With HSE06+D3(BJ), we obtain for UAs2O6 in C2/m a mh* (harmonic average over directions) of 1.082 mₑ.
Calculations on K6OSe2 in P-3m1 with PBEsol yield a mh* (harmonic average over directions) of 1.224 mₑ and a median of the energy distribution of optical transitions of 5.346 eV.
With r2SCAN, we obtain for HZO in P2_1 (2/2 superlattice) (remark: doubtful) a mh* (harmonic average over directions) of 2.920 mₑ.
Calculations on alpha-silver gallium oxide in R-3m with WC (remark: doubtful) yield a mh* (harmonic average over directions) of 0.695 mₑ.